DFT results

When a free-standing ($\bar{1}$01) slab of monoclinic (P21/c) HfO$_2$ with 8 cation layers (35 Å² surface cell, each side modified by 1 × (−3 O, +2 N)) is calculated with PBEsol on r2SCAN+rVV10 geometries (remark: not checked against measurements), the γ$_{surf}$ (mean of both faces, relative to the crystal and free NH3 and H2O at 0 K) is 3.4 J/m^2, the excess energy over the bulk monoclinic (P21/c) polymorph and free NH$_3$ and H$_2$O molecules at 0 K is 906.9 meV per cation, the substitution energy relative to the bare film per 3 O replaced with 2 N, with NH$_3$ as reactant and H$_2$O as product (negative if favourable) is 4.018 eV and the magnitude of the vacuum-level step across the film is 0.00 eV.
When a freestanding (211)-oriented antipolar Pbca Hf$_{0.5}$Zr$_{0.5}$O$_2$ thin film with a thickness of 3 cation layers (clean slab, Hf and Zr on alternating planes, indexed to a 10.0 × 5.2 × 5.1 Å bulk cell) is calculated with one-shot HSE06 on r2SCAN+rVV10 orbitals and geometries (remark: not checked against measurements), the γ$_{surf}$ (mean of both faces) is 1.2 J/m^2, the total energy relative to the bulk m-phase (P21/c) is 616.6 meV per cation and the E(parent bulk) − E(monoclinic P21/c bulk) is 54.8 meV per cation.
We ran PBEsol on the (5 4 -1) surface of NiAl (space group Pm$\bar{3}$m) (unreconstructed (110) vicinal) (remark: not checked against measurements) and found that its γ$_{surf}$ is 2.0 J/m^2.
We ran one-shot HSE06 on r2SCAN+rVV10 orbitals and geometries on an unsupported (110) slab of rutile TiO$_2$ (space group P42/mnm) containing 4 cation layers (adsorbate-free) (remark: not checked against measurements) and found that its γ$_{surf}$ (mean of both faces) is 0.5 J/m^2.
When the Ag(775) surface (space group Fm$\bar{3}$m) (unreconstructed (111) vicinal) is calculated with PBEsol (remark: not checked against measurements), the γ$_{surf}$ is 1.1 J/m^2. Experimentally, Ag (Fm-3m) has a mean surface energy of 1.14 J/m² (crystal-vapour).
We ran r2SCAN+rVV10 on an isolated slab with 8 metal-atom layers built from bulk P42/nmc ZrO$_2$ in the (112) orientation (Miller indices refer to a 3.6 × 3.6 × 5.2 Å cell, 2 O per 37 Å² cell on each surface replaced by 2 F each) (remark: not checked against measurements) and found that its γ$_{surf}$ (mean of both faces, relative to the crystal and free HF and H2O at 0 K) is -0.5 J/m^2, its excess energy over the bulk monoclinic (P21/c) polymorph and free HF and H$_2$O molecules at 0 K is -70.5 meV per cation, its E(parent bulk) − E(monoclinic P21/c bulk) is 60.9 meV per cation, its surface reaction energy for HF on the bare film, per O swapped for 2 F with H$_2$O eliminated (negative if downhill) is -2.766 eV, its magnitude of the vacuum-level step across the film is 0.00 eV and its IP − IP_bare (each from the bulk valence band edge and averaged over both faces) is 3.19 eV.
We ran rev-vdW-DF2 on the Pt$_2$Si(211) surface (space group I4/mmm) (outer planes as cut: Si/Pt/Pt/Si at depths of 0.0/0.4/1.3/1.7 Å, axes: 4.0 × 4.0 × 6.0 Å) (remark: not checked against measurements) and found that its γ$_{surf}$ (at mid-range chemical potentials) is 1.9 J/m^2, its γ$_{surf}$ (Si-poor limit) is 2.1 J/m^2 and its γ$_{surf}$ (Si-rich limit) is 1.7 J/m^2.
When the NbAl$_3$(213) surface (space group I4/mmm) (outer planes as cut: Al/Nb/Al/Al at depths of 0.0/0.4/0.7/1.1 Å, axes: 3.8 × 3.8 × 8.6 Å) is calculated with RPBE//rev-vdW-DF2 (remark: not checked against measurements), the γ$_{surf}$ (at mid-range chemical potentials) is 1.9 J/m^2.
When the Mo(901) surface (space group Im$\bar{3}$m) (unreconstructed (100) vicinal) is calculated with PBEsol (remark: not checked against measurements), the γ$_{surf}$ is 3.6 J/m^2. Experimentally, Mo (Im-3m) has a mean surface energy of 1.96 J/m² (at melting point).
When an isolated slab of 8 cation layers cleaved from bulk Fm-3m fluorite CeO$_2$ parallel to (110) (surface loading of 4 HF for every 42 Å² of each face) is calculated with one-shot HSE06 on r2SCAN+rVV10 orbitals and geometries (remark: not checked against measurements), the γ$_{surf}$ (mean of both faces, relative to the crystal and free HF at 0 K) is -0.9 J/m^2, the energy relative to the bulk cubic (fluorite, Fm-3m) phase and free HF at 0 K is -308.8 meV per cation and the binding energy per adsorbed HF relative to the pristine film (negative for favorable binding) is -1.373 eV.
We ran r2SCAN on r2SCAN+rVV10 geometries on a free-standing wurtzite (P6_3mc) GaN(11$\bar{2}$0) slab with 10 cation layers (adsorbate-free) (remark: not checked against measurements) and found that its γ$_{surf}$ (mean of both faces) is 2.0 J/m^2, its energy difference ΔE relative to the bulk P63mc wurtzite polymorph is 350.7 meV per cation and its magnitude of the vacuum-level step across the film is 0.00 eV.
We ran r2SCAN on r2SCAN+rVV10 geometries on a freestanding corundum-type Ga$_2$O$_3$ (α phase, R$\bar{3}$c) nanosheet with (0001) faces and a thickness of 10 cation layers (bare slab, Miller indices for a 5.0 × 5.0 × 13.4 Å cell) (remark: not checked against measurements) and found that its γ$_{surf}$ (mean of both faces) is 1.3 J/m^2, its energy relative to the bulk β (C2/m) phase is 198.3 meV per cation, its energy of the crystal that it was cut from relative to the bulk β (C2/m) phase is 28.6 meV per cation and its magnitude of the vacuum-level step across the film is 0.00 eV.
When a freestanding corundum-type Al$_2$O$_3$ (α phase, R$\bar{3}$c) nanosheet with (01$\bar{1}$2) faces and a thickness of 10 cation layers (bare slab, Miller indices for a 4.8 × 4.8 × 13.0 Å cell) is calculated with one-shot HSE06 on r2SCAN+rVV10 orbitals and geometries (remark: not checked against measurements), the γ$_{surf}$ (mean of both faces) is 1.8 J/m^2 and the energy relative to the bulk α (corundum, R-3c) phase is 273.2 meV per cation.
We ran rev-vdW-DF2 on the (101) surface of Al3Ti (space group I4/mmm) (outer planes as cut: Al/Al/Al/Ti at depths of 0.0/0.9/1.8/2.6 Å, axes: 3.8 × 3.8 × 8.6 Å) (remark: not checked against measurements) and found that its γ$_{surf}$ (at mid-range chemical potentials) is 1.8 J/m^2, its γ$_{surf}$ (Al-poor limit) is 2.0 J/m^2 and its γ$_{surf}$ (Al-rich limit) is 1.6 J/m^2.
We ran LDA on rescaled PBEsol geometries on the NiSi$_2$(110) surface (fluorite structure, unreconstructed, stoichiometric, vicinal to (111), terraces terminated by a complete Si-Ni-Si trilayer, most stable edge termination in PBEsol at mid-range chemical potentials, lowest-coordinated atom 6-fold Ni) (remark: not checked against measurements) and found that its γ$_{surf}$ is 1.4 J/m^2.